Simulation summary

According to r2SCAN+rVV10, a free-standing (0001) film of 6 cation layers cut from wurtzite (P63mc) ZnO (2×2 cell, with 3 × (F⁻ added on the positive face and H⁺ added on the negative face) per 36 Å² cell) (remark: not checked against measurements; includes the effect of the field from its faces' net charge) has an excess normal force per unit width per face along the 6.46 Å cell edge (positive in tension) of 2.88 N/m, a surface excess stress per side of the slab, at right angles to the 6.46 Å cell axis (negative if compressive) of 2.89 N/m and an absolute excess shear stress per surface along the 6.46 Å lattice vector of 0.00 N/m.